Formula	Case	Functional	Remark	Result
a free-standing (010) film of 5 cation layers cut from antipolar orthorhombic (Pbca) ZrO2	indexed on a 10.1 × 5.3 × 5.1 Å cell, bare	one-shot HSE06 on r2SCAN+rVV10 orbitals and geometries	not checked against measurements	specific surface energy (mean of both faces) 1.55 J/m2; E_rel (reference: bulk monoclinic P21/c) 549.8 meV per cation; bulk energy of the parent phase with respect to monoclinic P21/c bulk 54.5 meV per cation
unsupported 8-cation-layer Hf0.5Zr0.5O2 (-101) slab cleaved from the monoclinic P21/c phase	Hf and Zr on alternating planes, each surface covered with 5 H2O per 35 Å² cell	one-shot HSE06 on r2SCAN+rVV10 orbitals and geometries	the same calculation in r2SCAN+rVV10 missed its lab check	specific surface energy (mean of both faces, relative to the crystal and free H2O at 0 K) -0.59 J/m2; ΔE_ads per H2O vs. the bare slab (exothermic if negative) -0.876 eV
unsupported 3-cation-layer HfO2 (001) slab cleaved from the monoclinic P21/c phase	pristine surface	r2SCAN on r2SCAN+rVV10 geometries	not checked against measurements; it may have no barrier to the lower form; only metastable	specific surface energy (mean of both faces) 1.99 J/m2; E_rel (reference: bulk monoclinic P21/c) 1090.8 meV per cation; absolute electrostatic potential energy difference between the vacuum regions on either side of the slab 0.24 eV